AgCuZnSiTe4 (Pc)
functional: r²SCAN
cohesive energy: 2.97 eV/atom

LiAgS (R-3m)
functional: HSE06
calculated least direct gap: 1.94 eV

Gd2O3 (C2/m)
functional: derived from displacements and Berry phases for the dielectric response (r2SCAN)
mean frequency of the polar vibrations: 123 cm⁻¹

Ba4LuYGa2O10 (P-1), temperature: 300
functional: HSE06
lattice thermal conductivity in HSE06 at 300 K in the best direction: 2.03 W/(m K)
mean lattice thermal conductivity with one isotope of each element at 300 K by the Boltzmann equation in HSE06: 1.83 W/(m K)
share of the heat-carrying phonons' scattering that is by four-phonon collisions at 300 K by the Boltzmann equation in HSE06: 12.2 %
free path beyond which half of the heat is carried at 300 K by the Boltzmann equation in HSE06: 32.6 nm
lattice thermal conductivity along a at 300 K by the Boltzmann equation in HSE06: 1.91 W/(m K)
lattice thermal conductivity along b at 300 K by the Boltzmann equation in HSE06: 2.03 W/(m K)

CrB-type YGe
functional: r²SCAN
resistivity at 300 K of a square wire 8 nm wide in r2SCAN: 20.3 μΩ cm

Pd<sub>4</sub>Ta<sub>3</sub>Mg<sub>3</sub> (P4/mmm), spin-orbit: if heavy
functional: the Boltzmann equation for a metal (r2SCAN, scaled by Ziman's formula, with PBEsol's spin-orbit correction)
phonon-limited resistivity at 77 K by Ziman's formula in r2SCAN, with any correction for spin-orbit coupling: 3.85 μΩ cm

W<sub>3</sub>MgO<sub>8</sub> (P-1)
functional: r²SCAN
bulk modulus: 217 GPa

ordered Na<sub>0.5</sub>Li<sub>0.5</sub>Ca<sub>2</sub>SbO (P2/m)
functional: G0W0 with spin-orbit coupling
calculated band gap: 2.19 eV

Ca6Ta7N14 (R-3)
functional: r2SCAN, for the best-conducting or the mean polarisation
energy of the lowest plasmon for the best-conducting or the mean polarisation: 1.74 eV

Mo<sub>3</sub>TiCs<sub>2</sub>O<sub>12</sub> (C2)
functional: r²SCAN
electronic permittivity by r2SCAN: 2.99

MgAl2O4 (Fd-3m), temperature: 300
functional: Boltzmann equation in PET-MAD, on a structure that the potential relaxed and DFT didn't
mean lattice thermal conductivity at 300 K by the Boltzmann equation in a learned potential: 33.72 W/(m K)
lattice thermal conductivity in its best direction at 300 K by the Boltzmann equation in a learned potential: 33.72 W/(m K)
lattice thermal conductivity in its worst direction at 300 K by the Boltzmann equation in a learned potential: 33.72 W/(m K)
ratio of the best direction's lattice thermal conductivity to the worst's at 300 K by the Boltzmann equation in a learned potential: 1.00
mean lattice thermal conductivity with one isotope of each element at 300 K by the Boltzmann equation in a learned potential: 34.18 W/(m K)
mean width of the phonons, as a share of their frequency, at 300 K by the Boltzmann equation in a learned potential: 0.79 %
experiment: thermal conductivity = 15.1 W/(m K) (spinel, ceramic)

ordered BeSe<sub>0.5</sub>S<sub>0.5</sub> (I-42d)
functional: HSE06
calculated least direct gap: 3.68 eV

Pt<sub>2</sub>NaS<sub>3</sub> (P-3m1)
functional: optB86b-vdW
density: 6.98 g/cm³
energy above competing phases: -1 meV/atom

aluminium fluoride (Imma)
functional: a learned potential, harmonic, on a structure that the potential relaxed and DFT didn't
lowest optical phonon at Γ (negative if imaginary) by a learned potential: -44 cm⁻¹
highest phonon at Γ without the LO shift by a learned potential: 729 cm⁻¹
lowest phonon among the waves that double the cell (negative if imaginary) by a learned potential: -51 cm⁻¹
most imaginary phonon (negative, or 0 if there is none) by a learned potential: -54 cm⁻¹
top of the phonon spectrum by a learned potential: 829 cm⁻¹

Sr16CoCuSi30 (Pmm2)
functional: r2SCAN+rVV10
density: 3.66 g/cm³
energy above competing phases: 61 meV/atom
cohesive energy: 4.26 eV/atom
states at Fermi level: 0.46 per eV per atom

SnCu<sub>2</sub>CaGeTe<sub>4</sub> (0001) (R3m)
functional: r2SCAN+rVV10
surface energy: 0.36 J/m2